Calculated properties

infinite-layer CuSrO2
functional: PBE
magnetic moment per atom: 0.00 μ_B/atom

N3S4Br (space group P2_1/m)
functional: r²SCAN+rVV10
magnetic moment per atom: 0.00 μ_B/atom

La4O4Se3 (space group Amm2)
functional: r²SCAN+rVV10
magnetic moment per atom: 0.00 μ_B/atom

MgSnB2O6 (space group R-3c)
functional: r2SCAN
magnetic moment per atom: 0.00 μ_B/atom

K3Fe2Si2O8 (space group P-4)
functional: PBE
magnetic moment per atom: 0.00 μ_B/atom

Ni4HfAs2 (space group P4_2/mnm)
functional: r2SCAN
remark: the magnetic order is undecided
magnetic moment per atom: 0.05 μ_B/atom

TlBa2UO6 (space group Fm-3m)
functional: r²SCAN+U
magnetic moment per atom: 0.00 μ_B/atom

Mn3Ta3C (space group P4mm)
functional: r2SCAN
magnetic moment per atom: 0.38 μ_B/atom